Calculated properties

With r²SCAN, we obtain for the tetragonal CaCu₂P₂ (116) surface (#139) an E_vac − EF of 4.0 eV.